DFT results

| Compound | Symmetry | Functional | Result |
|---|---|---|---|
| tetragonal In1 O1 Pu1 S2 | P4/nmm | DFT-r2SCAN | volume magnetization μ$_{0M}$ 0.55 T; spin polarization at the Fermi level 70 % |
| monoclinic C3 Sc2 Ta4 Zn3 | C2/c | DFT-r2SCAN | average QTAIM charge of Sc 1.62 e; average QTAIM charge of Ta 1.28 e; average QTAIM charge of Zn -0.76 e; average QTAIM charge of C -2.03 e |
| BaPd2Ag3 | P6/mmm | DFT-r2SCAN | real part ε$_1$ of the complex permittivity for 633 nm light -4.7; imaginary part of the dielectric function at 633 nm 10 |
| monoclinic Fr1 Ga1 H1 O10 P3 | C2 | DFT-r2SCAN | H–O nearest-neighbor distance 1.19 Å; P–O nearest-neighbor distance 1.50 Å; Ga–O nearest-neighbor distance 1.94 Å; Fr–O nearest-neighbor distance 3.10 Å |